First-principles data

zinc-blende AsGa, Si(As)–V(As) center, charge +2, atom: Ga with 1 Si at 2.33 Å and 2 As at 2.41 Å, 2.3 Å from the defect | PBEsol ΔSCF on r2SCAN geometries (remark: such values missed their lab check, which had only other elements; one k-point can split like atoms by about 0.3 eV) | Ga 2p core-level shift relative to the perfect crystal 0.43 eV
a-InGaZnO (In:Ga:Zn = 5:1:3), metal with a share of the trapped electrons at an O vacancy (charge 0) | LAK ΔSCF on r2SCAN geometries (remark: not checked against measurements; a learned potential made the glass) | average Ga 2p chemical shift at 4 gallium sites from the mean gallium binding energy in the defect-free film -0.29 eV | Ga 2p binding energy minus its mean value in the defect-free film (minimum over 4 Ga sites) -0.78 eV | Ga 2p BE shift vs. the defect-free film's Ga mean (highest of 4 sites occupied by Ga) 0.02 eV | site-to-site variation (1σ) in the Ga 2p core-level shift across the 4 sites where the atom in question is Ga 0.38 eV
amorphous InGaZnO4 of low density (4.75 g/cm³), Ga atom (neighbours O at 1.90, 1.91, 1.95, 2.06 and 2.15 Å; nearest metal In at 3.11 Å; 2.55 Å from the defect) at interstitial H (charge +1; as a hydroxyl; nearest metals Zn at 2.5 Å, Ga at 2.6 Å, Zn at 2.6 Å, In at 2.6 Å and In at 2.8 Å) | r2SCAN ΔSCF (remark: not checked against measurements; a learned potential made the glass; without the cell's charged background, about 0.2 eV higher per unit of positive charge) | E_B(Ga 2p) − ⟨E_B(Ga 2p, defect-free film)⟩ 0.74 eV
a-InGaZnO (In:Ga:Zn = 1:2:1), Ga atom (neighbours O at 1.83, 1.85, 1.87 and 1.87 Å; nearest metal Zn at 2.87 Å; 2.39 Å from the defect) at interstitial H (charge +1; as a hydroxyl; nearest metals Ga at 2.4 Å, Zn at 2.7 Å, In at 2.7 Å, Ga at 2.8 Å and In at 3.0 Å) | r2SCAN ΔSCF (remark: not checked against measurements; a learned potential made the glass; without the cell's charged background, about 0.2 eV higher per unit of positive charge) | E_B(Ga 2p) − ⟨E_B(Ga 2p, defect-free film)⟩ 0.84 eV